cubic In<sub>3</sub>S<sub>4</sub> (Fd-3m, cubic)
functional: LDA
density of states within about 0.4 eV of the Fermi level: 0.312 states/eV per atom

tetragonal Y<sub>2</sub>Pd<sub>6</sub>B (P4/mmm, tetragonal), neutral vacant Pd site (VPd) (14-fold site), 36-atom cell
functional: rMS-RPBEl
density of states within about 0.4 eV of the Fermi level: 0.276 states/eV per atom

La3BiO (R-3m), S substituting for O, 1 in 9
functional: PBEsol
density of states within about 0.4 eV of the Fermi level: 1.044 states/eV per atom

monoclinic TiPd<sub>2</sub> (C2/m, monoclinic)
functional: r²SCAN
density of states within about 0.4 eV of the Fermi level: 0.559 states/eV per atom